First-principles data

Compound & Symmetry & Case & Method & Remark & Energy relative to the Imm2 order with 67% unlike pairs [meV/atom] \\
\hline
InBiSb2Te6 & C2, no. 5 & C2 ordering, 54% unlike pairs & HSE & doubtful: it includes the strain energy of another functional's geometry & -0.471 \\